Pb2SSe (space group I4_1/amd) | HSE | lowest optical phonon at the zone centre (negative if imaginary) -33.79 cm⁻¹
MgSn2S3 (space group Immm) | PET-OMAD-S (machine-learned potential) | lowest optical phonon at the zone centre (negative if imaginary) -55.56 cm⁻¹
H2Cd2O3 (space group P-3m1) | BEEF-vdW | lowest optical phonon at the zone centre (negative if imaginary) 63.48 cm⁻¹
marcasite-type RuN2 | GGA-PBEsol | lowest optical phonon at the zone centre (negative if imaginary) 196.5 cm⁻¹
Cd3HgS2Te2 (space group P3m1), +1% uniaxial strain along [0001] | MACE-MPA-0 (machine-learned potential) | lowest optical phonon at the zone centre (negative if imaginary) 23.26 cm⁻¹
MgPdZn2 (space group P4/mmm) | HSE | lowest optical phonon at the zone centre (negative if imaginary) 108.9 cm⁻¹
CuAgB2S4 (space group I-4), +2.4% biaxial strain in the (100) plane, other dimensions held | GGA-PBEsol | lowest optical phonon at the zone centre (negative if imaginary) 65.70 cm⁻¹
Ta4VN5 (space group P-6m2) | SevenNet-l3i5 (machine-learned potential) | lowest optical phonon at the zone centre (negative if imaginary) 50.30 cm⁻¹